Task: estimate the vdW-DF3-opt2 result for Na2CsNbO4 in I-42m (-3% biaxial strain in the (001) plane, other dimensions held).
Answer: wavenumber of the lowest-lying optical phonon at the Brillouin zone centre (negative if imaginary) 90.33 1/cm

Q: What does TASK give for wurtzite CdSe in P63mc (at 1 GPa)?
A: The calculated minimum vertical band gap is 2.059 eV.
In the lab, CdSe (P63mc) at ambient pressure shows a band gap of 1.74 eV (300 K).

Task: estimate the HSE result for Ni2Te in No. 63 ((010) plane strained biaxially by +0.5%).
Answer: calculated band gap 0.00 eV

Q: What does GGA-PBEsol give for CsAg2RhF6 in No. 148?
A: The volume per atom is 17.4 Å^3/atom.